iridium dioxide (IrO2) (P42/mnm), sulfur diffusing interstitially, kick-out ground state S_O, highest-energy saddle point along [001], nearest neighbours of S: 3 O, 2 Ir by DFT (r2SCAN) → closest S-O contact 1.83 angstrom, closest S-Ir contact 2.29 angstrom, separation of the sulfur atom from the closest ideal S-neighboring oxygen lattice site 1.37 angstrom, site-to-site distance d for the S jump 0.99 angstrom